First-principles data

compound	space group	functional	remark	softest optical mode frequency at q = 0 (negative if unstable) [cm-1]
CaCuBi	P4/nmm	r2SCAN	-	21.58
tetragonal AlNiPt₂Co₂	P4mm, No. 99	PBEsol	-	81.45
tetragonal CrLi₂NaO₄	I4̄2m, No. 121	PET-OMat-S (machine-learned potential)	-	137.6
Al2Ge2O7	P21/c	MACE-MPA-0 (machine-learned potential)	-	58.36
tetragonal InAg₂BS₄	I4̄, No. 82	PBEsol	-	27.93
orthorhombic TiScGe₄	Amm2, No. 38	MACE-MPA-0 (machine-learned potential)	-	91.42
tetragonal Cu₂Ag₃	P4/mmm, No. 123	EAM (force field)	-	39.44
monoclinic Ru₅Cr	Cm, No. 8	PBEsol	-	134.9
hexagonal ScFrSe₂	P6₃/mmc, No. 194	PBEsol	-	36.45
tetragonal GaIn₂Zr	I4/mmm, No. 139	PET-OMAD-S (machine-learned potential)	-	86.47
rhombohedral Sc₃O	R3̄c, No. 167	PBEsol	-	129.1
trigonal BiIr₂O₆	P3̄1m, No. 162	PBEsol	not the ground state	67.68